Calculated properties

We ran r²SCAN on the Ga_Si–B_C center in 4H-SiC (lowest-energy configuration for each charge state) (remark: not checked against measurements) and found that its (0/-) level relative to the valence band maximum is 0.72 eV, its dε(0/-1)/dP, referenced to the VBM is 1 meV/GPa and its pressure coefficient of EC − ε(0/-1) is 1 meV/GPa.
When Ti interstitial in a-HfAl2O5 (average of the lowest-energy sites of the cells) is calculated with r2SCAN+rVV10 on r2SCAN geometries (remark: not checked against measurements; a learned potential made the glass; an electronic state is unsure), the (3+/0) level relative to the valence band maximum is 3.70 eV.
We ran r2SCAN+rVV10 with HSE06 band edges on the O_Sb defect in Al2SbAs (P-4m2) (atomically ordered alloy) (remark: spin-orbit coupling matters here, and is left out; this method missed its lab check) and found that its (+/-) level relative to the valence band maximum is 0.52 eV and its (+/-) level's depth below the conduction band minimum is 0.82 eV.
When Be on Ga's site next to Be on Ga's site in wurtzite GaN (P63mc) (in its lowest form at each charge) is calculated with HSE06 (remark: the pair may not be bound; not checked against measurements), the (-/2-) level relative to the valence band maximum is 1.23 eV, the dε(-1/-2)/dP, referenced to the VBM is -17 meV/GPa and the pressure coefficient of EC − ε(-1/-2) is 55 meV/GPa.
When the Ag_Ba defect in rhombohedral BaTiO3 (R3m) is calculated with r2SCAN with HSE06 band edges + a polaron self-interaction correction (remark: less sure for a partly filled d or f shell; a charge may not be stable; the host's gap is unsure; this method missed its lab check), the (+/0) level relative to the valence band maximum is 1.00 eV, the (+/0) level's depth below the conduction band minimum is 2.96 eV, the (0/-) level relative to the valence band maximum is 1.02 eV and the (0/-) level's depth below the conduction band minimum is 2.94 eV.
We ran HSE06 on the V_O–S_O center in baddeleyite-type HfO2 (at O sites with 3 Hf neighbors (average 2.08 Å) and 3 Hf neighbors (average 2.08 Å), spin moment 1 μB in the +1 charge state and 0 μB in the 0 charge state, with the 0 charge state in a metastable structure) and found that its (+/0) level relative to the valence band maximum is 4.47 eV and its (+/0) level's depth below the conduction band minimum is 1.25 eV.
We ran HISS on the Cu_Ti defect in rutile TiO2 (total magnetic moment 3 μB for q = 0 and 2 μB for q = -1) (remark: the same atoms are lower as another defect; depends on the cell's size; the host itself traps this carrier about as well; this method missed its lab check) and found that its (0/-) level relative to the valence band maximum is 0.93 eV and its (0/-) level's depth below the conduction band minimum is 3.23 eV.
When one excess Mg atom in amorphous carbon hydrogenated to 36 at.% H (average of the lowest-energy sites of the cells) is calculated with r2SCAN+rVV10 on r2SCAN geometries (remark: not checked against measurements; the glass is a bond-switching model; charge or spin leaves the guest in some cells), the (+/0) level relative to the valence band maximum is 0.70 eV.
We ran HISS on the Te_O defect in bixbyite In2O3 (net spin moment: 1 μB for charge +3, 0 μB for charge +2, metastable defect configuration for charge +2) (remark: it has rearranged away from the named sites; one charge is never the lowest (negative U); this method missed its lab check) and found that its (3+/2+) level relative to the valence band maximum is 2.11 eV and its (3+/2+) level's depth below the conduction band minimum is 1.44 eV.
When the Al_i defect in Mg3CdTe4 (P-43m) (atomically ordered alloy) is calculated with G₀W₀@r2SCAN + r2SCAN+rVV10 relaxation energies (remark: a lower state may be missing; spin-orbit coupling matters here, and is left out; an unsure finite-size correction; the host's gap may be too narrow; not converged with the cell's size; not checked against measurements), the (3+/+) level relative to the valence band maximum is 1.36 eV.
We ran r2SCAN with HSE06 band edges on the C_F defect in CaF2 (Fm-3m) (remark: a charge may not be stable; an unsure finite-size correction; the host's gap may be too narrow) and found that its (2-/3-) level relative to the valence band maximum is 9.38 eV and its (2-/3-) level's depth below the conduction band minimum is 0.07 eV.
We ran HSE06 on the W_i defect in Te-I (remark: an unsure finite-size correction; a lower state may be missing; spin-orbit coupling matters here, and is left out; less sure for a partly filled d or f shell; a charge may not be stable; this method missed its lab check) and found that its (3+/+) level relative to the valence band maximum is 0.15 eV and its (3+/+) level's depth below the conduction band minimum is 0.47 eV.
When the W_i defect in Ga7AlAs8 (F-43m) (atomically ordered alloy) is calculated with G₀W₀@r2SCAN + r2SCAN relaxation energies (remark: a lower state may be missing; spin-orbit coupling matters here, and is left out; less sure for a partly filled d or f shell; not converged with the cell's size; not checked against measurements), the (+/0) level relative to the valence band maximum is 0.90 eV.
We ran HSE06 on the F_O defect in sapphire (Al2O3) (total magnetic moment 0 μB for q = +1 and 1 μB for q = 0) (remark: one charge is never the lowest (negative U)) and found that its (+/0) level relative to the valence band maximum is 8.05 eV and its (+/0) level's depth below the conduction band minimum is 0.06 eV.
When the Pt_La defect in rhombohedral perovskite LaAlO3 is calculated with G₀W₀@r2SCAN + r2SCAN relaxation energies (remark: spin-orbit coupling matters here, and is left out; less sure for a partly filled d or f shell; r2SCAN misplaces the host's 4f levels; the host's gap may be too narrow; not converged with the cell's size; not checked against measurements), the (+/0) level relative to the valence band maximum is 1.39 eV, the (0/-) level relative to the valence band maximum is 2.70 eV, the (-/2-) level relative to the valence band maximum is 3.38 eV and the (2-/3-) level relative to the valence band maximum is 4.71 eV.
When interstitial Ti in Zn4SeS3 (P-43m) (an ordered alloy) is calculated with HSE06 (remark: a lower state may be missing; less sure for a partly filled d or f shell; the host's gap may be too narrow; this method missed its lab check), the (2+/+) level relative to the valence band maximum is 1.89 eV and the (2+/+) level's depth below the conduction band minimum is 1.15 eV.
When B on Si's site next to Ti on Si's site in β-Si3N4 (P63/m) (in its lowest form at each charge) is calculated with DD-r2SCAN (remark: not checked against measurements), the (0/-) level relative to the valence band maximum is 1.35 eV, the dε(0/-1)/dP, referenced to the VBM is -1 meV/GPa and the pressure coefficient of EC − ε(0/-1) is 15 meV/GPa.
When vanadium (V, which isn't a vacancy) on Al's site in GaAlSb2 (P-4m2) (an ordered alloy) is calculated with r2SCAN+rVV10 with HSE06 band edges (remark: spin-orbit coupling matters here, and is left out; less sure for a partly filled d or f shell; a charge may not be stable; this method missed its lab check), the (0/-) level relative to the valence band maximum is 0.98 eV and the (0/-) level's depth below the conduction band minimum is 0.11 eV.
When the Ta_Si defect in Si2CN4 (Aea2) is calculated with DD-RSH-CAM (remark: spin-orbit coupling matters here, and is left out; less sure for a partly filled d or f shell; this method missed its lab check), the (+/0) level relative to the valence band maximum is 4.04 eV and the (+/0) level's depth below the conduction band minimum is 3.42 eV.
When the Sn_Nb defect in B-Nb2O5 is calculated with HSE06 (remark: the host's gap is unsure; not checked against measurements), the (+/-) level relative to the valence band maximum is 1.13 eV and the (+/-) level's depth below the conduction band minimum is 2.95 eV.
When interstitial N in HfZrO4 (Pc) (net spin 0 μB at charge +5 and 1 μB at charge +4, in a metastable form at charge +4) is calculated with HISS (remark: one charge is never the lowest (negative U); an unsure charge correction; a lower structure may be missing; this method missed its lab check), the (5+/4+) level relative to the valence band maximum is 1.46 eV and the (5+/4+) level's depth below the conduction band minimum is 5.03 eV.
When an extra Ni atom in amorphous GeS2 (mean over cells' lowest sites) is calculated with r²SCAN (remark: not checked against measurements; a learned potential made the glass; the guest binds to a flaw of the glass in some cells; charge or spin leaves the guest in some cells; inside a band), the (2+/+) level relative to the valence band maximum is -0.11 eV.
When an adatom of Zr on free-standing monolayer 2H-MoSe2 is calculated with r2SCAN+rVV10 (remark: the same atoms are lower as another defect; such values missed their lab check), the (+/0) level relative to the valence band maximum is 0.92 eV, the (+/0) level's depth below the conduction band minimum is 0.65 eV, the position of the +1/0 defect transition level relative to E_vac is -4.66 eV, the (0/-) level relative to the valence band maximum is 1.77 eV, the (0/-) level's depth below the conduction band minimum is -0.19 eV and the position of the 0/-1 defect transition level relative to E_vac is -3.81 eV.
We ran r²SCAN on Hf on Al's site next to interstitial N in wurtzite AlN (P63mc) (in its lowest form at each charge) (remark: not checked against measurements) and found that its (0/2-) level relative to the valence band maximum is 3.76 eV, its dε(0/-2)/dP, referenced to the VBM is 0 meV/GPa and its pressure coefficient of EC − ε(0/-2) is 42 meV/GPa.